Computed values

Within PBE+D3(BJ), a neutral In-site vacancy (V_In) in ordered In0.5Ga0.5Se (#187) (calculated in a cell of 32 atoms) (remark: doubtful: the moment doesn't fit the electron count, so bands are partly filled on this k-mesh) is found to have a net spin moment of the cell of 0.554 μB and a largest spin moment on one atom of 0.025 μB. Within MACE-MPA-0 (machine-learned potential), Sn on the Sb site (Sn_Sb) in ordered AlP0.5Sb0.5 (#115) (1 in every 8 substituted) is found to have a substitution energy of 0.77 eV.